DFT results

## HfW2NbSi4 in Pm, no. 6
PBEsol results
mean atomic volume: 15 Å3/atom

## MoSSe in P3m1, no. 156
optB86b-vdW results
remark: doubtful: it includes the strain energy of another functional's geometry
formation energy per atom: -0.9 eV per atom

## La2YO3 in P-3m1
PBEsol results
K0: 143 GPa

## Hf3RuGa2 in P4/mmm, no. 123
PBEsol results
remark: without LO-TO splitting
top zone-centre optical mode: 183 1/cm

## CuF3 in P6322, no. 182, -3% biaxial strain in the (10-10) plane, other dimensions held
r2SCAN results
theoretical band gap: 0.0 eV

## Sc3AlN4 in Pm-3m, +4.5% biaxial strain in the (001) plane, other dimensions held
rSCAN results
energy difference ΔE with respect to the unstrained lattice: 60.64 meV per atom
average in-plane stress (tensile positive): 18.14 GPa

## Pb5SnS4Se2 in P-3m1, no. 164
r²SCAN+rVV10 results
formation energy per atom: -0.7 eV per atom

## CuBiOTe in P4/nmm, no. 129, +1.5% uniaxial strain along [100]
HSEsol+SOC results
mean atomic volume: 19 Å3/atom

## CdSnO3 in R3c, no. 161
PET-OMat-S (machine-learned potential) results
remark: without LO-TO splitting
top zone-centre optical mode: 646 1/cm

## NaFeO6Cl in P312, no. 149
HSE06 results
ρ: 3.575 g/cm^3
mean nearest-neighbour distance: 1.756 Å
unit-cell edge length a: 4.657 Å
lattice parameter c: 5.199 Å
mean Cl-site bond distance (CN = 6): 1.649 Å

## CaAuAg3 in I4mm, no. 107
r2SCAN results
remark: without LO-TO splitting
top zone-centre optical mode: 170 1/cm

## BeHgMg2Te4 in R3m, no. 160
PBEsol results
elastic modulus C13: 29.22 GPa
elastic modulus C33: 80.74 GPa
elastic modulus C44: 10.97 GPa
ν (Hill average): 0.347
longitudinal acoustic velocity (polycrystalline average): 3.384 km/s
polycrystalline transverse sound velocity: 1.636 km/s